Q: What does DFT (LDA) give for the (110) surface of ZrCu2Ga [Fm-3m] (6.5 Å film)?
A: The work function φ is 4.6 eV.

Q: What does DFT (PBEsol) give for orthorhombic Ba2SiTe4 [Ama2]?
A: The CBM effective mass is 0.35 m0.

Task: estimate the optPBE-vdW result for tetragonal Ni4Sb2Y [P42/mnm] (remark: doubtful: it includes the strain energy of another functional's geometry).
Answer: enthalpy of formation -0.4 eV/atom

Task: estimate the DFT (r2SCAN) result for a (0 0 1)-oriented monoclinic BiLa3NP surface [P21/m] (9.3-Å-thick slab).
Answer: EA 2.6 eV

Task: estimate the DFT (r2SCAN) result for an isolated sheet of rhombohedral ordered Sn0.5Ge0.5Te [R3m] (1 layer thick) (remark: doubtful).
Answer: valence band maximum below the vacuum level 4.9 eV

Task: estimate the hybrid DFT (HSE06) result for Pd substituting for Au (site 2 of 5) in TiAu9 [C2/m] (1 in 27).
Answer: electronic density of states near the Fermi level (within about 0.4 eV) 0.354 states/eV per atom

Task: estimate the DFT (r2SCAN) result for orthorhombic IrScY [Pnma].
Answer: volume 22 Å^3/atom

Q: What does DFT (PBEsol) give for the (001) surface of Ca2CdO3 [Immm] (10.0 Å film)?
A: The EA is 2.0 eV.